compound & symmetry & system & theory & result & observed \\
\hline
ordered AlAs$_{0.5}$Sb$_{0.5}$ & R3m, no. 160 & +4.5% [1$\bar{1}$00]/[0001] shear strain & PET-OMAD-S (machine-learned potential) & frequency of the lowest Γ-point optical mode (negative values denote imaginary frequencies) 58.40 cm^-1 & - \\
GeSi$_{2}$O$_{6}$ & C2, no. 5 & in the SnSi$_{2}$O$_{6}$ lattice & DFT (PBE) & frequency of the lowest Γ-point optical mode (negative values denote imaginary frequencies) 88.64 cm^-1; average high-frequency dielectric constant 2.521 & - \\
beta-gallium selenide & - & -1.5% isotropic strain within the (0001) plane & PBE+D3(BJ) & frequency of the lowest Γ-point optical mode (negative values denote imaginary frequencies) 18.95 cm^-1 & - \\
ordered Zr$_{0.5}$Ti$_{0.5}$S$_{2}$ & P$\bar{3}$m1, no. 164 & +2.4% isotropic strain within the (0001) plane & MACE-MPA-0+D3(BJ) (machine-learned potential) & frequency of the lowest Γ-point optical mode (negative values denote imaginary frequencies) -75.87 cm^-1 & - \\
cubic antiperovskite Ba$_{3}$NAs & - & uniaxially strained by +0.5% along [111] & DFT (PBEsol) & frequency of the lowest Γ-point optical mode (negative values denote imaginary frequencies) -225.0 cm^-1 & - \\
LaYTa$_{2}$O$_{8}$ & C2, no. 5 & - & SevenNet-l3i5 (machine-learned potential) & frequency of the lowest Γ-point optical mode (negative values denote imaginary frequencies) 100.2 cm^-1 & - \\
ordered Ge$_{0.5}$Si$_{0.5}$O$_{2}$ & Cmmm, no. 65 & +3.38% [001]/[100] shear strain & r2SCAN meta-GGA & frequency of the lowest Γ-point optical mode (negative values denote imaginary frequencies) 193.7 cm^-1 & - \\
InGaTe2 & P4/mmm & - & DFT (PBEsol) & frequency of the lowest Γ-point optical mode (negative values denote imaginary frequencies) 35.37 cm^-1 & - \\
Cu$_{2}$InGaO$_{4}$ & P$\bar{3}$m1, no. 164 & - & DFT-LDA & frequency of the lowest Γ-point optical mode (negative values denote imaginary frequencies) 45.55 cm^-1 & - \\
SnGe$_{2}$SiO$_{8}$ & Cmmm, no. 65 & - & rigid-ion Morse (force field) & frequency of the lowest Γ-point optical mode (negative values denote imaginary frequencies) 120.1 cm^-1 & - \\
InMo$_{3}$ & Fm$\bar{3}$m, no. 225 & - & PET-MAD-S 1.6 (machine-learned potential) & frequency of the lowest Γ-point optical mode (negative values denote imaginary frequencies) 131.9 cm^-1 & - \\
cubic perovskite cesium calcium chloride & - & +1.5% isotropic strain within the (110) plane & PET-MAD-S 1.6+D3(BJ) (machine-learned potential) & frequency of the lowest Γ-point optical mode (negative values denote imaginary frequencies) 46.81 cm^-1 & - \\
ordered Ga$_{0.2}$Sc$_{0.8}$N & I4/m, no. 87 & - & DFT (PBEsol) & frequency of the lowest Γ-point optical mode (negative values denote imaginary frequencies) 102.0 cm^-1; average high-frequency dielectric constant 10.68 & - \\
YNiBi & F$\bar{4}$3m, no. 216 & in the YPdBi lattice & vdW-DF2 & frequency of the lowest Γ-point optical mode (negative values denote imaginary frequencies) 103.6 cm^-1 & - \\
anti-Ruddlesden-Popper Ca4Sb2O & I4/mmm & -3% biaxial strain in the (001) plane, other dimensions held & PET-OMat-S (machine-learned potential) & frequency of the lowest Γ-point optical mode (negative values denote imaginary frequencies) 48.90 cm^-1 & - \\
Ca$_{2}$AlTaO$_{6}$ & P4/mmm, no. 123 & - & MACE-MPA-0 (machine-learned potential) & frequency of the lowest Γ-point optical mode (negative values denote imaginary frequencies) 14.11 cm^-1 & - \\
FeSi-type cobalt monosilicide & - & -1% isotropic strain within the (001) plane & GFN1-xTB (tight binding) & frequency of the lowest Γ-point optical mode (negative values denote imaginary frequencies) 166.2 cm^-1 & - \\
InSbSe$_{2}$Te & R3m, no. 160 & in the BiSbSe$_{2}$Te lattice & PBE+D3(BJ) & frequency of the lowest Γ-point optical mode (negative values denote imaginary frequencies) 37.39 cm^-1 & - \\
ordered Ge$_{0.875}$Sn$_{0.125}$ & P3m1, no. 156 & -3% isotropic strain within the (0001) plane & DFT (PBE) & frequency of the lowest Γ-point optical mode (negative values denote imaginary frequencies) 33.93 cm^-1 & - \\
ordered Cd$_{0.5}$Zn$_{0.5}$Te & P3m1, no. 156 & external pressure of 3 GPa & DFT (PBE) & frequency of the lowest Γ-point optical mode (negative values denote imaginary frequencies) 51.56 cm^-1 & - \\
copper(I) chloride & P4/nmm, no. 129 & - & PBE+D3(BJ) & frequency of the lowest Γ-point optical mode (negative values denote imaginary frequencies) 46.57 cm^-1 & - \\
magnesium metagermanate ilmenite & - & - & DFT (PBE) & frequency of the lowest Γ-point optical mode (negative values denote imaginary frequencies) 188.8 cm^-1; average high-frequency dielectric constant 3.644; isotropically averaged refractive index n(λ → ∞) 1.909; refractive index difference n$_{e}$ − n$_{o}$ -0.097 & MgGeO3 (phase not stated): refractive index 1.755 (at 589 nm, middle principal value) \\
WNb$_{2}$ & P$\bar{3}$m1, no. 164 & +1% isotropic strain within the (0001) plane & DFT-LDA & frequency of the lowest Γ-point optical mode (negative values denote imaginary frequencies) 144.3 cm^-1 & - \\
zirconium disulfide & Pca2$_{1}$, no. 29 & uniaxially strained by -0.75% along [100] & DFT (PBEsol) & frequency of the lowest Γ-point optical mode (negative values denote imaginary frequencies) 86.87 cm^-1 & - \\